Calculated properties

Formula & Symmetry & Case & Theory & Remark & Result \\
\hline
chalcopyrite CuInSe2 & I-42d & - & r²SCAN & - & (s11 + s12) at T = 0 K 15.7 1/TPa; s13(0 K) -10.2 1/TPa; s33(0 K) 25.7 1/TPa \\
Ni2HoSi2 & I4/mmm & - & r²SCAN & - & superconducting energy gap in the absence of 4f moments 0.099 meV; London penetration depth in the absence of 4f moments 46 nm; coherence length ξ neglecting 4f moments 690 nm; electronic specific heat coefficient γ including electron-phonon enhancement 12 mJ/(K² mol of formula units); total DOS at the Fermi level (both spins) 0.68 per eV per atom; Drude plasma energy 5.1 eV \\
Ca3BCNCl2 & Pnma & - & r²SCAN & - & maximum polar-mode LO frequency ω_LO 1626 1/cm \\
TaLaBa2O6 & R-3 & p-type carriers & HSE06 with spin–orbit coupling & - & thermoelectric power at 300 K and a carrier density of 1e+18 cm⁻³ 779 μV K⁻¹; thermoelectric power at 300 K and a carrier density of 1e+19 cm⁻³ 581 μV K⁻¹; thermoelectric power at 300 K and a carrier density of 1e+20 cm⁻³ 383 μV K⁻¹; thermoelectric power at 300 K and a carrier density of 1e+21 cm⁻³ 188 μV K⁻¹ \\
Ni4Hf3Sb4 & I-42m & - & r²SCAN with spin–orbit coupling & The undoped crystal's own electrons and holes change the coefficient by 10 μV/K or more up to 10¹⁸ per cm³ at 600 K and up to 10¹⁹ at 900 K, and the second set's often at heavier doping and lower temperature too. Those values, of which some even have their sign reversed, hang on the gap, and on giving electrons and holes the same relaxation time. HSE06 gives these bands a gap of 0.84 eV & relaxation-time-normalized electrical conductivity of the undoped crystal parallel to the a axis at 600 K 0.0089 ×10¹⁸ per Ω m s; relaxation-time-normalized electrical conductivity of the undoped crystal parallel to the a axis at 900 K 0.20 ×10¹⁸ per Ω m s; intrinsic c-axis conductivity per unit relaxation time (σ_c/τ) at T = 600 K 0.012 ×10¹⁸ per Ω m s; intrinsic c-axis conductivity per unit relaxation time (σ_c/τ) at T = 900 K 0.25 ×10¹⁸ per Ω m s \\
Ga2MgSiN4 & I-42m & 300 K & r²SCAN & - & 100 × F_cubic/F_harmonic at classical thermal displacements 13; 4ph percentage of the scattering rate of heat-carrying modes 2; percentage of lattice thermal conductivity from wave-like tunnelling 0.00 \\
Tl3VO4 (thallium(I) orthovanadate) & Imm2 & p-type carriers & HSE06 with spin–orbit coupling & - & thermoelectric power at 600 K and a carrier density of 1e+18 cm⁻³ 663 μV K⁻¹; thermoelectric power at 600 K and a carrier density of 1e+19 cm⁻³ 465 μV K⁻¹; thermoelectric power at 600 K and a carrier density of 1e+20 cm⁻³ 274 μV K⁻¹; thermoelectric power at 600 K and a carrier density of 1e+21 cm⁻³ 119 μV K⁻¹ \\
Ti2Zn2SrO7 & Imm2 & - & r²SCAN & - & low-frequency dielectric constant 19 \\
Ga4CO4 & Cmc21 & - & r²SCAN & - & heat capacity per unit mass at constant volume and 298 K 0.461 J g⁻¹ K⁻¹ \\
Ni5Ge3 & C2/c & 300 K & r²SCAN & metallic, and in good metals electrons carry most of the heat; the lattice part leaves out scattering by electrons, so may be too high & κ_e at 300 K (Wiedemann–Franz, PBEsol) 21 W/m-K; a-axis lattice thermal conductivity 1.5 W/m-K; lattice thermal conductivity along the b axis 1.5 W/m-K; κ_L,c 1.4 W/m-K \\
TaSnScO6 & P42nm & - & r²SCAN & - & dω_max/dP 5.0 cm-1/GPa; mode Grüneisen parameter of the highest-frequency phonon 1.27; minimum mode Grüneisen parameter for frequencies at or above 50 cm-1 -6.2; K_0 209 GPa \\
NbMnBa2O6 & I4/mmm & - & r²SCAN+U and HSE06 & - & low-frequency dielectric constant 34 \\
Au2BaSiSe3S & P1 & - & r²SCAN with spin–orbit coupling & The undoped crystal's own electrons and holes change the coefficient by 10 μV/K or more up to 10¹⁸ per cm³ at 900 K, and the second set's often at heavier doping and lower temperature too. Those values hang on the gap, and on giving electrons and holes the same relaxation time. r2SCAN usually makes a gap too narrow. HSE06 gives these bands a gap of 1.41 eV & σ/τ in the direction of maximum conductivity at zero doping and T = 600 K 0.00027 ×10¹⁸ per Ω m s; σ/τ in the direction of maximum conductivity at zero doping and T = 900 K 0.011 ×10¹⁸ per Ω m s; second-highest principal conductivity over scattering time at 600 K without doping 0.00020 ×10¹⁸ per Ω m s; second-highest principal conductivity over scattering time at 900 K without doping 0.0087 ×10¹⁸ per Ω m s; relaxation-time-normalized conductivity at 600 K (undoped, third-highest principal value) 0.00018 ×10¹⁸ per Ω m s; relaxation-time-normalized conductivity at 900 K (undoped, third-highest principal value) 0.0078 ×10¹⁸ per Ω m s \\
Sr4GeTe5 & I4 & - & r²SCAN and r²SCAN+rVV10 & - & optical dielectric constant 6.74; vibrational part of the static dielectric constant 24.8; refractive index n 2.60; birefringence 0.138; R (below E_g) 0.197; electronic polarisability 55.7 Å³ per formula unit \\
TaYB4 & P6/mmm & - & r²SCAN & - & Drude plasma energy 4.7 eV; RMS Fermi speed 0.78 ×10⁶ m/s; ω_log 40 meV; Allen–Dynes root-mean-square phonon frequency ω_2 56 meV; EPC constant λ × second moment of the phonon energy ⟨ω²⟩ 660 meV²; energy below which phonons contribute 50% of the EPC constant λ 50 meV \\
CaAg2S2 & P-3m1 & - & r²SCAN & - & low-frequency dielectric constant 14 \\
SrTiF6·2H2O & P21/c & - & r²SCAN & - & one-dimensional rms displacement of Sr atoms at 0 K 0.044 Å; one-dimensional rms displacement of Ti atoms at 0 K 0.044 Å; one-dimensional rms displacement of O atoms at 0 K 0.077 Å; one-dimensional rms displacement of H atoms at 0 K 0.155 Å; one-dimensional rms displacement of F atoms at 0 K 0.075 Å \\
AlInN2 & Pna21 & conduction-band electrons & r²SCAN with spin–orbit coupling & - & thermoelectric power at 600 K and a carrier density of 1e+18 cm⁻³ -390 μV K⁻¹; thermoelectric power at 600 K and a carrier density of 1e+19 cm⁻³ -202 μV K⁻¹; thermoelectric power at 600 K and a carrier density of 1e+20 cm⁻³ -67 μV K⁻¹ \\
In2S3 & Imm2 & - & r²SCAN+rVV10 and r²SCAN & - & single-crystal elastic constant C44 20.3 GPa; single-crystal elastic constant C55 23.6 GPa; single-crystal elastic constant C66 5.7 GPa \\
AlCa3N3 & P21/c & - & HSE & - & optical dielectric constant 4.96; refractive index n 2.23; birefringence 0.031; R (below E_g) 0.145; electronic polarisability 13.8 Å³ per formula unit \\
NbCu3TeSe3 & R3m & - & r²SCAN & - & single-crystal elastic constant C11 66.9 GPa; single-crystal elastic constant C12 18.9 GPa; single-crystal elastic constant C13 25.1 GPa; single-crystal elastic constant C33 69.2 GPa; single-crystal elastic constant C44 28.7 GPa; single-crystal elastic constant C14 3.4 GPa \\
Si2Se & Cmcm & - & r²SCAN+rVV10 & may be too low, without LO-TO splitting & largest phonon frequency in the Brillouin zone 530 1/cm \\
FePS & P21/c & p-type carriers & r²SCAN with spin–orbit coupling & The undoped crystal's own electrons and holes change the coefficient by 10 μV/K or more up to 10¹⁹ per cm³ at 600 K and up to 10²⁰ at 900 K, and the second set's often at heavier doping and lower temperature too. Those values, of which some even have their sign reversed, hang on the gap, and on giving electrons and holes the same relaxation time. r2SCAN usually makes a gap too narrow & highest power factor normalised by the relaxation time at 300 K 28 ×10¹⁰ W/(m K² s); highest power factor normalised by the relaxation time at 600 K 41 ×10¹⁰ W/(m K² s); highest power factor normalised by the relaxation time at 900 K 42 ×10¹⁰ W/(m K² s) \\
TlNb2PS10 & Pc & - & r²SCAN+rVV10 and r²SCAN & signs depend on the cell's orientation & piezoelectric constant e31 0.18 C/m²; piezoelectric constant e32 0.01 C/m²; piezoelectric constant e33 0.27 C/m²; piezoelectric constant e35 -0.03 C/m² \\